Calculations on Ba in place of Pb at the 180° domain wall on (100) in tetragonal PbTiO3 (with a and b clamped to SrTiO3, charge 0, defect at (0, 0, 0) of the non-polar parent's cell, one defect per 65 Å² of wall) with r2SCAN+rVV10 yield a d_min(Ba) at the lowest-energy domain-wall site of 2.77 Å, an AIM charge of Ba (Bader partitioning) at its optimal site at the domain wall of 1.58 e, a minimum bond length at Ba in the domain where the defect is lowest in energy of 2.74 Å and an AIM charge of Ba (Bader partitioning) in the domain of lowest energy of 1.58 e.